Computed values

Within r²SCAN, CaIn2I4 (Pnma) is found to have a formation energy of -1.10 eV/atom.

The (100) surface of BiSc4Te3 (I4/mmm) was studied in r2SCAN+rVV10, where its surface energy equals 0.58 J/m2.

Within r2SCAN+U, ScRhV2O8 (C2/m) is found to have a formation energy of -2.42 eV/atom.

Within r2SCAN+rVV10, the (110) surface of BSBr (Pca21) is found to have a surface energy of 0.24 J/m2.